According to r2SCAN+rVV10 with HSE06 band edges, Cu<sub>3</sub>VS<sub>4</sub>(110) (P-43m) on a RbLaO<sub>2</sub>(10-14) (R-3m) substrate, lattice match 2 has an E<sub>v</sub>(Cu<sub>3</sub>VS<sub>4</sub>) - E<sub>v</sub>(RbLaO<sub>2</sub>) of 0.616 eV and an E<sub>c</sub>(Cu<sub>3</sub>VS<sub>4</sub>) - E<sub>c</sub>(RbLaO<sub>2</sub>) of -2.13 eV.
At the r2SCAN+rVV10 level, a Cr(110) coating on zircon-type HfSiO<sub>4</sub>(101) shows a vertical distance across the interface of 2.00 angstrom.
At the HSE06 with spin–orbit coupling level, the Ge/Si<sub>1−x</sub>Sn<sub>x</sub> (x = 0.03125) interface on a (001) Si<sub>0.3125</sub>Ge<sub>0.6875</sub> substrate shows an E<sub>c</sub>(Si<sub>0.96875</sub>Sn<sub>0.03125</sub>) - E<sub>c</sub>(Ge) of -0.647 eV, an E<sub>v</sub>(Ge) - E<sub>v</sub>(Si<sub>0.96875</sub>Sn<sub>0.03125</sub>) of 0.649 eV, a computed band gap of Ge of 0.699 eV and a computed band gap of Si<sub>0.96875</sub>Sn<sub>0.03125</sub> of 0.701 eV.
According to r2SCAN+rVV10 with HSE06 band edges, TiN(100) (Fm-3m) on a LaOCl(001) (P4/nmm) substrate (remark: this method failed a lab check: a barrier's change between two metals on one substrate) has an E<sub>c</sub> − E<sub>F</sub> at the interface of 0.474 eV and an E<sub>F</sub> − E<sub>v</sub> at the interface of 5.13 eV.
At the r2SCAN+rVV10 with HSE06 band edges level, Ba<sub>2</sub>ZrO<sub>4</sub>(001) (I4/mmm) on a Ga<sub>2</sub>O<sub>3</sub>(100) (C2/m) substrate shows an E<sub>v</sub>(Ba<sub>2</sub>ZrO<sub>4</sub>) - E<sub>v</sub>(Ga<sub>2</sub>O<sub>3</sub>) of 1.08 eV and an E<sub>c</sub>(Ba<sub>2</sub>ZrO<sub>4</sub>) - E<sub>c</sub>(Ga<sub>2</sub>O<sub>3</sub>) of 1.52 eV.
At the HSE06 with spin–orbit coupling level, ZnO/Cd0.1875Zn0.8125O on Cd0.1875Zn0.8125O(10−10) (remark: this method failed a lab check: barrier for holes) shows an E<sub>v</sub>(ZnO) - E<sub>v</sub>(Cd<sub>0.1875</sub>Zn<sub>0.8125</sub>O) of -0.0393 eV.
According to r2SCAN+rVV10 with HSE06 band edges, TiC(100) (Fm-3m) on a CaAgP(10-10) (P-62m) substrate (remark: this method failed a lab check: a barrier's change between two metals on one substrate) has an E<sub>c</sub> − E<sub>F</sub> at the interface of 0.0937 eV and an E<sub>F</sub> − E<sub>v</sub> at the interface of 0.0482 eV.
According to r2SCAN+rVV10, TaAs<sub>2</sub>(100) (C2/m) grown on Co<sub>2</sub>FeGa(111) (Fm-3m) has an ideal work of separation of 3.60 J m-2, a shortest distance across the interface of 2.17 angstrom and a contact potential of 0.803 eV.
At the r2SCAN+rVV10 with HSE06 band edges level, ZnAl<sub>2</sub>Se<sub>4</sub>(100) (I-4) on a Cu<sub>2</sub>ZnSnS<sub>4</sub>(100) (I-4) substrate, lattice match 2 shows an E<sub>v</sub>(ZnAl<sub>2</sub>Se<sub>4</sub>) - E<sub>v</sub>(Cu<sub>2</sub>ZnSnS<sub>4</sub>) of -0.759 eV and an E<sub>c</sub>(ZnAl<sub>2</sub>Se<sub>4</sub>) - E<sub>c</sub>(Cu<sub>2</sub>ZnSnS<sub>4</sub>) of 1.14 eV.
At the r2SCAN+rVV10 level, As(0001)/1L-WSSe (S side down) shows an unrelaxed work of adhesion of 0.268 J m-2, an out-of-plane spacing between the 2D layer and the electrode of 3.37 angstrom, a work function Φ of the contact of 4.35 eV and a vacuum-level shift ΔE<sub>vac</sub> upon sheet adsorption of -0.665 eV.
At the r2SCAN+rVV10 with HSE06 band edges level, AlAsO<sub>4</sub>(01-12) (P3<sub>1</sub>21) on a ScTaO<sub>4</sub>(010) (P2/c) substrate shows an E<sub>v</sub>(AlAsO<sub>4</sub>) - E<sub>v</sub>(ScTaO<sub>4</sub>) of 0.0325 eV and an E<sub>c</sub>(AlAsO<sub>4</sub>) - E<sub>c</sub>(ScTaO<sub>4</sub>) of 0.471 eV.
At the r2SCAN+rVV10 level, Cu(100) (Fm-3m) grown on Sr<sub>2</sub>Ge(001) (Pnma) (remark: this method failed a lab check: work of separation) shows an ideal work of separation of 1.58 J m-2.